Computed values

* amorphous InGaZnO4 cooled from the melt at 3 K/ps, In atom (neighbours O at 2.05, 2.10, 2.14, 2.25 and 2.29 Å; H at 1.97 Å; nearest metal Ga at 2.96 Å; 1.97 Å from the defect) at an O vacancy holding two H (charge 0; as two H on metals; the missing O was bonded to 3 In and 1 Zn; nearest metals Zn at 1.9 Å, In at 2.2 Å, In at 2.2 Å, In at 2.3 Å and Ga at 3.1 Å): HSE06 on r²SCAN geometries (remark: such values missed their lab check, which had only other elements; a learned potential made the glass) indium-115 quadrupolar coupling C_Q -163 MHz, electric field gradient asymmetry parameter 0.31